## alpha-Al2O3 in R-3c, Cr on Al's site, net spin 2 μB at charge +1 and 3 μB at charge 0
r2SCAN results
remark: such energies were too low in their lab check
vertical emission energy if radiative (electron capture at charge +1): 4.98 eV
vertical photoionization energy (electron release from charge 0): 7.04 eV
vertical emission energy if radiative (hole capture at charge 0): 0.11 eV
vertical photoionization energy (hole release from charge +1): 2.17 eV